DFT results

| crystal | system | functional | remark | surface stress f along the 5.13 Å cell axis (f > 0 for tension) [N/m] | τ_⊥ (surface stress normal to the 5.13 Å cell edge, tension positive) [N/m] | absolute in-plane shear surface stress parallel to the 5.13 Å cell edge [N/m] |
|---|---|---|---|---|---|---|
| unsupported (001) nanosheet comprising 6 cationic layers of m-ZrO2 (P21/c) | NH substituted for O on both faces, 1 per face per 27 Å² cell | r2SCAN+rVV10 | not checked against measurements | 2.05 | 4.30 | 4.85 |